Task: estimate the DFT-r2SCAN result for RuSbO₄ in No. 13.
Answer: conduction-band effective mass at 3° from [101̄] 2.0 m_0, electron effective mass m_e* along the b direction 6.3 m_0 and conduction-band effective mass at 10° from [101] 12 m_0

Task: estimate the r2SCAN+rVV10 result for Cs₃Zr₂I₉ in No. 194.
Answer: m_e* in the ab plane 1.7 m_0 and electron effective mass along c 4.3 m_0

Q: What does r2SCAN+rVV10 give for BeHI in Cmc21?
A: The electron m* (∥ a) is 0.20 m_0, the electron effective mass along c is 2.4 m_0 and the electron effective mass m_e* along the b direction is 3.2 m_0.

Task: estimate the r2SCAN+U+rVV10 result for MnAuBr6 in C2/m.
Answer: electron effective mass in a direction tilted 20 degrees from the a axis 1.1 m_0, electron effective mass in a direction tilted 20 degrees from the perpendicular to the ab plane 2.8 m_0 and electron effective mass m_e* along the b direction 3.4 m_0

Q: What does r2SCAN+rVV10 give for C₈H₂₀Cl₂N₂O₃Pt in No. 2?
A: The m_e* at 7° from b is 1.7 m_0 and the electron mass in a direction 14° away from the perpendicular to the b–c plane is 4.3 m_0.

Q: What does r2SCAN+rVV10 give for C₁₇H₁₅NO₄S in No. 2?
A: The m_e* at 4° from b is 4.7 m_0 and the electron mass in a direction 4° away from the perpendicular to the b–c plane is 13 m_0.

Task: estimate the DFT-r2SCAN result for Ag₅Bi₂F₁₂ in No. 12.
Answer: conduction-band effective mass at 4° from [101̄] 4.2 m_0, electron effective mass m_e* along the b direction 6.5 m_0 and conduction-band effective mass at 4° from [101] 29 m_0

Task: estimate the r2SCAN+rVV10 result for RbNaMg2As2 in P4mm.
Answer: m_e* in the ab plane 0.16 m_0 and electron effective mass along c 0.22 m_0

Task: estimate the DFT-r2SCAN result for Li2CeSe2S in Cmmm.
Answer: electron m* (∥ a) 38 m_0 and electron effective mass along c 48 m_0

Task: estimate the r2SCAN+rVV10 result for C15H13Cl2NO2 in P-1.
Answer: conduction-band effective mass at 10° from [11̄1̄] 2.3 m_0, electron mass in a direction 27° away from the perpendicular to the b–c plane 3.0 m_0 and m_e* at 19° from b 3.9 m_0

Task: estimate the DFT-r2SCAN result for KNd(SO4)2·H2O in P21/c.
Answer: electron effective mass in a direction tilted 7 degrees from the a axis 0.73 m_0, electron effective mass m_e* along the b direction 0.77 m_0 and electron effective mass in a direction tilted 7 degrees from the perpendicular to the ab plane 0.88 m_0

Q: What does r2SCAN+U give for CeNi₂F₈ in No. 12?
A: The electron effective mass along c is 18 m_0.

Q: What does r2SCAN+rVV10 give for C₁₂H₁₂N₆O₈ in No. 14?
A: The electron m* (∥ a) is 1.7 m_0 and the electron effective mass m_e* along the b direction is 4.8 m_0.

Task: estimate the DFT-r2SCAN result for davidlloydite (Zn₃(AsO₄)₂·4H₂O).
Answer: m_e* at 9° from b 0.40 m_0, electron mass in a direction 9° away from the perpendicular to the b–c plane 0.42 m_0 and electron effective mass in a direction tilted 4 degrees from the perpendicular to the ab plane 0.49 m_0

Q: What does DFT-r2SCAN give for MgC₂O₄ in No. 14?
A: The effective mass of electrons at an angle of 5° to the crystallographic c axis is 1.4 m_0, the electron effective mass m_e* along the b direction is 2.9 m_0 and the electron mass in a direction 5° away from the perpendicular to the b–c plane is 15 m_0.

Q: What does DFT-r2SCAN give for K₃NaZn₂Sn₂ in No. 6?
A: The electron effective mass m_e* along the b direction is 0.33 m_0, the effective mass of electrons at an angle of 9° to the crystallographic c axis is 1.1 m_0 and the electron mass in a direction 9° away from the perpendicular to the b–c plane is 1.3 m_0.

Q: What does r2SCAN+rVV10 give for Rb₂CoVS₄ in No. 70?
A: The electron m* (∥ a) is 7.8 m_0.

Q: What does DFT-r2SCAN give for Li₂Pd₃O₄ in No. 71?
A: The electron effective mass m_e* along the b direction is 0.83 m_0, the electron m* (∥ a) is 2.1 m_0 and the electron effective mass along c is 6.2 m_0.

Task: estimate the r2SCAN+rVV10 result for C₁₀H₂₀O₃S₂ in No. 2.
Answer: conduction-band effective mass at 3° from [11̄1] 2.4 m_0, conduction-band effective mass at 2° from [11̄1̄] 13 m_0 and conduction-band effective mass at 15° from [110] 40 m_0

Task: estimate the DFT-r2SCAN result for mullite-type Bi₂Ga₄O₉.
Answer: electron m* (∥ a) 0.48 m_0, electron effective mass along c 0.56 m_0 and electron effective mass m_e* along the b direction 1.4 m_0

Q: What does DFT-r2SCAN give for Pb₂ScUS₆ in No. 14?
A: The electron effective mass along c is 1.5 m_0, the electron effective mass m_e* along the b direction is 1.7 m_0 and the electron effective mass perpendicular to the bc plane is 4.4 m_0.

Task: estimate the r2SCAN+rVV10 result for Ca₃PuBr₈ in No. 166.
Answer: m_e* in the ab plane 0.68 m_0 and electron effective mass along c 1.1 m_0

Task: estimate the r2SCAN+U result for LiFeW₂O₈ in No. 15.
Answer: electron effective mass in a direction tilted 16 degrees from the a axis 23 m_0 and electron effective mass m_e* along the b direction 42 m_0

Q: What does r2SCAN+rVV10 give for Tl(NH₃)₂F in No. 15?
A: The electron effective mass m_e* along the b direction is 0.58 m_0, the conduction-band effective mass at 18° from [101̄] is 0.87 m_0 and the conduction-band effective mass at 10° from [101] is 2.8 m_0.

Q: What does DFT-r2SCAN give for BiPdTeO₆ in No. 163?
A: The m_e* in the ab plane is 1.0 m_0 and the electron effective mass along c is 0.90 m_0.

Task: estimate the DFT-r2SCAN result for La₃BeVS₇ in No. 173.
Answer: m_e* in the ab plane 10 m_0 and electron effective mass along c 0.96 m_0

Task: estimate the DFT-r2SCAN result for Ac2MnO2Se2 in P-4m2.
Answer: m_e* in the ab plane 0.56 m_0 and electron effective mass along c 3.2 m_0

Q: What does r2SCAN+U give for CsBa₂Cr₂F₁₁ in No. 139?
A: The m_e* in the ab plane is 8.8 m_0 and the electron effective mass along c is 3.1 m_0.

Q: What does r2SCAN+rVV10 give for KTlRuO₄ in No. 2?
A: The electron mass in a direction 19° away from the perpendicular to the b–c plane is 4.1 m_0, the conduction-band effective mass at 15° from [11̄1] is 14 m_0 and the conduction-band effective mass at 11° from [11̄1̄] is 23 m_0.

Task: estimate the DFT-r2SCAN result for NdMo₂SbO₉ in No. 15.
Answer: conduction-band effective mass at 2° from [101̄] 2.5 m_0, conduction-band effective mass at 11° from [101] 3.5 m_0 and electron effective mass m_e* along the b direction 4.2 m_0

Q: What does r2SCAN+U give for Ag₂Ni₂TeO₆ in No. 12?
A: The electron effective mass in a direction tilted 8 degrees from the perpendicular to the ab plane is 0.29 m_0, the electron effective mass m_e* along the b direction is 0.31 m_0 and the electron effective mass in a direction tilted 8 degrees from the a axis is 0.38 m_0.

Task: estimate the DFT-r2SCAN result for Rb₃PuNb₂O₈ in No. 164.
Answer: m_e* in the ab plane 3.4 m_0